r2SCAN+rVV10 and r2SCAN predicts that SrLaCuSe₃ (Cmcm) has a Froehlich coupling parameter of the electron polaron of 1.77, a binding energy of the electron polaron of 41 meV, a polaronic electron mass of 1.1 mₑ, a hole Fröhlich coupling constant of 2.04, a hole-polaron binding energy E_b of 47 meV and an effective mass of the hole polaron of 1.7 mₑ. r²SCAN gives LiAg₃O₂ (Ibam) a mean force-constant self-term for Li of 56 N/m, a mean force-constant self-term for Ag of 127 N/m and a mean force-constant self-term for O of 144 N/m. HSE06+SOC predicts that holes in Hg(NO3)(OH) (P21/c) (remark: The holes are so heavy that they may hop rather than move in bands, which the calculation assumes) has a Seebeck coefficient at 900 K and a carrier concentration of 1e+18 cm⁻³ of 858 μV/K, a Seebeck coefficient at 900 K and a carrier concentration of 1e+19 cm⁻³ of 660 μV/K, a Seebeck coefficient at 900 K and a carrier concentration of 1e+20 cm⁻³ of 462 μV/K and a Seebeck coefficient at 900 K and a carrier concentration of 1e+21 cm⁻³ of 263 μV/K. r2SCAN+SOC gives CuAsO3 (R-3) (remark: The undoped crystal's own electrons and holes change the coefficient by 10 μV/K or more up to 10²¹ per cm³ at 300 K, up to 10²¹ at 600 K and up to 10²¹ at 900 K, and the second set's often at heavier doping and lower temperature too. Those values, of which some even have their sign reversed, hang on the overlap, and on giving electrons and holes the same relaxation time. r2SCAN can close a real gap. HSE06 gives these bands a gap of 0.80 eV; The holes are so heavy that they may hop rather than move in bands, which the calculation assumes) a S (undoped, τ ∝ 1/DOS, 300 K) of -74 μV/K, a S (undoped, τ ∝ 1/DOS, 600 K) of -63 μV/K and a S (undoped, τ ∝ 1/DOS, 900 K) of -55 μV/K.